{"formula": "low-temperature monoclinic BaBiO3", "sg": "P21/c", "xc": "r²SCAN", "D_calc [g/cm3]": 7.90, "cohesive energy (E_coh) [eV per atom]": 4.56, "expt.": "BaBiO3 (orthorhombic): density = 7.88 g/cm³"}
{"formula": "BeLi2O2", "sg": "C2/c", "xc": "r²SCAN", "D_calc [g/cm3]": 2.37, "cohesive energy (E_coh) [eV per atom]": 4.88}
{"formula": "HfIrSi", "sg": "Pnma", "xc": "r²SCAN", "D_calc [g/cm3]": 14.07, "energy relative to competing phases [meV/atom]": -116, "cohesive energy (E_coh) [eV per atom]": 7.21, "electronic DOS g(E_F) [per eV per atom]": 0.58}
{"formula": "Ba7Mn16P16", "sg": "P4/mmm", "xc": "r²SCAN", "D_calc [g/cm3]": 4.60, "energy relative to competing phases [meV/atom]": 29, "cohesive energy (E_coh) [eV per atom]": 4.05, "electronic DOS g(E_F) [per eV per atom]": 0.33}
{"formula": "Cd2Eu", "sg": "Imma", "xc": "r²SCAN", "D_calc [g/cm3]": 7.62, "energy relative to competing phases [meV/atom]": -44, "cohesive energy (E_coh) [eV per atom]": 1.82, "electronic DOS g(E_F) [per eV per atom]": 0.73}
{"formula": "AuF4K", "sg": "I41/a", "xc": "GGA-PBE", "D_calc [g/cm3]": 4.79, "energy relative to competing phases [meV/atom]": 45, "cohesive energy (E_coh) [eV per atom]": 3.19, "expt.": "AuF4K (KBrF4 type, I4/mcm): density = 5.07 g/cm³ (powder, X-ray density)"}
{"formula": "Gd3CHSe2", "sg": "R3m", "xc": "GGA-PBE", "D_calc [g/cm3]": 7.83, "energy relative to competing phases [meV/atom]": 19, "cohesive energy (E_coh) [eV per atom]": 5.02}
{"formula": "O9Pr4Sr3", "sg": "R3", "xc": "r²SCAN", "D_calc [g/cm3]": 5.53}
{"formula": "La2Ac3Sb3As", "sg": "P63/mcm", "xc": "r²SCAN", "D_calc [g/cm3]": 7.64, "energy relative to competing phases [meV/atom]": 81, "cohesive energy (E_coh) [eV per atom]": 4.56, "electronic DOS g(E_F) [per eV per atom]": 0.45}
{"formula": "Bi2Pd", "sg": "I4/mmm", "xc": "GGA-PBE", "D_calc [g/cm3]": 11.39, "energy relative to competing phases [meV/atom]": 29, "cohesive energy (E_coh) [eV per atom]": 3.13, "electronic DOS g(E_F) [per eV per atom]": 0.45, "expt.": "density = 11.87 g/cm³ (β, X-ray density)"}
{"formula": "AsCoMn", "sg": "P4/nmm", "xc": "GGA-PBE", "D_calc [g/cm3]": 7.83, "cohesive energy (E_coh) [eV per atom]": 4.19, "electronic DOS g(E_F) [per eV per atom]": 0.83}
{"formula": "IrMnRu", "sg": "P4/mmm", "xc": "r²SCAN", "D_calc [g/cm3]": 14.16, "energy relative to competing phases [meV/atom]": 80, "cohesive energy (E_coh) [eV per atom]": 5.78, "electronic DOS g(E_F) [per eV per atom]": 0.67}
{"formula": "Pd8Rb3Tl4", "sg": "R-3m", "case": "non-spin-polarized", "xc": "r²SCAN", "D_calc [g/cm3]": 6.75, "cohesive energy (E_coh) [eV per atom]": 2.97, "electronic DOS g(E_F) [per eV per atom]": 0.40}
{"formula": "LiCrV2O4", "sg": "Cmmm", "xc": "r2SCAN+U", "D_calc [g/cm3]": 4.88, "energy relative to competing phases [meV/atom]": 21}
{"formula": "NiTcTi2", "sg": "Fm-3m", "xc": "r²SCAN", "D_calc [g/cm3]": 7.44, "energy relative to competing phases [meV/atom]": 17, "cohesive energy (E_coh) [eV per atom]": 5.57, "electronic DOS g(E_F) [per eV per atom]": 0.76}
{"formula": "Co3CrO8H4", "sg": "R3", "xc": "r2SCAN+rVV10", "D_calc [g/cm3]": 5.59, "energy relative to competing phases [meV/atom]": 107, "cohesive energy (E_coh) [eV per atom]": 4.53}
{"formula": "FeNa2Se4Si", "sg": "I-4", "xc": "r²SCAN", "D_calc [g/cm3]": 3.57, "energy relative to competing phases [meV/atom]": 43, "cohesive energy (E_coh) [eV per atom]": 3.52}
{"formula": "Bi4B4O3F6", "sg": "R32", "case": "no spin", "xc": "r2SCAN+rVV10", "D_calc [g/cm3]": 5.57, "cohesive energy (E_coh) [eV per atom]": 5.02}
{"formula": "monoclinic perovskite BiMnO3", "sg": "C2/c", "xc": "r2SCAN+U+rVV10", "D_calc [g/cm3]": 8.44, "energy relative to competing phases [meV/atom]": -7, "expt.": "BiMnO3 (perovskite): density = 8.43 g/cm³ (from unit-cell volume)"}
{"formula": "Be2O5Y2", "sg": "Cc", "xc": "r²SCAN", "D_calc [g/cm3]": 4.99, "cohesive energy (E_coh) [eV per atom]": 6.74}
{"formula": "CSc2Se", "sg": "P63/mmc", "xc": "r2SCAN+rVV10", "D_calc [g/cm3]": 4.62, "cohesive energy (E_coh) [eV per atom]": 6.13, "electronic DOS g(E_F) [per eV per atom]": 0.055}
{"formula": "GdOBr", "sg": "R-3m", "xc": "r2SCAN+rVV10", "D_calc [g/cm3]": 6.53, "cohesive energy (E_coh) [eV per atom]": 6.05}
{"formula": "Co3I14Li6", "sg": "P-1", "xc": "r2SCAN+rVV10", "D_calc [g/cm3]": 4.91, "energy relative to competing phases [meV/atom]": 41, "cohesive energy (E_coh) [eV per atom]": 2.72}
{"formula": "PbPt2Y", "sg": "P63/mmc", "xc": "r²SCAN", "D_calc [g/cm3]": 13.53, "cohesive energy (E_coh) [eV per atom]": 5.44, "electronic DOS g(E_F) [per eV per atom]": 0.48}